Calculated properties

one-shot HSE06 on r²SCAN+rVV10 orbitals and geometries gives a free-standing (111) slab of monoclinic (P21/c) HfO$_{2}$ with 5 cation layers (3 HCl adsorbed on each surface per 49 Å² cell) (remark: this method missed its lab check; sensitive to the arrangement of H; the k-mesh can miss a band edge) an E$_{vac}$ − E$_{VBM}$(bulk) averaged over both surfaces of 9.79 eV.